monoclinic Br6 Mg2 V1 (C2/m), 2D form, 2-layer
functional: TASK
maximum local spin moment: 2.786 μB

rhombohedral F6 Li2 Mg1 Mn1 (R3), neutral antisite manganese on the magnesium sublattice, 40-atom host supercell, chemical potentials taken from the elemental phases
functional: DFT-PBEsol
energy of formation: 4.0 eV

tetragonal Fe4 Mn1 Ni4 Pd1 (P4mm), platinum replacing iron (site 2 of 4), with 25% platinum
functional: OFR2
DOS within ~0.4 eV of EF: 0.914 states/eV per atom
spin polarization around the Fermi energy: -40.47 %
maximum local spin moment: 3.597 μB

4H-CdBr₂, 2D form, 2-layer
functional: DFT (LDA)
cleaving energy: 0.1 J m⁻²

rhombohedral Cu1 Si1 Sr2 (R3m), neutral missing silicon atom, supercell size: 28 atoms
functional: DFT-HSE06
DOS within ~0.4 eV of EF: 0.530 states/eV per atom

monoclinic P3 S4 Y8 (C2/m), neutral missing yttrium atom (next to 3 P and 3 S), 30-atom host supercell, chemical potentials taken from the elemental phases
functional: DFT (LDA)
remark: doubtful: it includes the strain energy of another functional's geometry
energy of formation: 4.1 eV

tetragonal Cu4 Ga3 Sn1 Sr2 (P4̄m2)
functional: WC
DOS within ~0.4 eV of EF: 0.453 states/eV per atom

Sn3Ge2SiN8 (R3m), neutral N vacancy (site 3 of 4), 56-atom cell
functional: DFT-r2SCAN
remark: doubtful: the moment doesn't fit the electron count, so bands are partly filled on this k-mesh
net spin magnetisation per cell: 0.750 μB
maximum local spin moment: 0.104 μB

MgSc6Cu5 (Cmmm), neutral Cu vacancy (site 3 of 3), 36-atom cell, from the pure elements
functional: DFT-HSE06
remark: doubtful: it includes the strain energy of another functional's geometry
energy of formation: 1.2 eV

monoclinic As1 Ba1 O5 Pd1 (C2/c), tellurium replacing arsenic, substitution level 1/4
functional: DFT-HSE06
remark: doubtful
computed max. energy gap near EF: 1.050 eV
net spin magnetisation per cell: 0.000 μB
maximum local spin moment: 0.312 μB

Cr2 V3 W6, (110) slab, ~8 Å thick, indexed on the ordered crystal's axes, outermost Cr replaced by Fe
functional: DFT-PBEsol
DOS within ~0.2 eV of EF: 0.864 states/eV per atom
spin polarization around the Fermi energy: 0.18 %
maximum local spin moment: 2.131 μB

tetragonal Cs1 Na1 Po1 (P4/nmm), (100) facet, 8.0 Å thin film
functional: HSEsol
computed electronic band gap: 1.8 eV

monoclinic Cu3 Ni1 (C2/m), neutral helium in an interstitial position, 32-atom simulation cell, Cu-rich chemical potentials
functional: DFT-PBEsol
remark: doubtful: it relaxed to a cell whose proportions differ from the given one's by over 8%
energy of formation: 4.3 eV

cubic Cu3 Mn1 Te4 (P4̄3m), neutral missing copper atom, supercell size: 32 atoms
functional: DFT-PBEsol
DOS within ~0.4 eV of EF: 0.549 states/eV per atom
spin polarization around the Fermi energy: 35.06 %
net spin magnetisation per cell: 7.378 μB
maximum local spin moment: 2.907 μB

orthorhombic Cd1 Cu2 Hf1 S4 (Fmm2)
functional: DFT-PBEsol
remark: doubtful: it relaxed to a cell whose proportions differ from the given one's by over 8%
orientationally averaged effective hole mass (harmonic average): 1.270 m₀

BaAg2 (P6/mmm), (11-20) surface, 14.4 Å film
functional: optB88-vdW
electron work function: 3.2 eV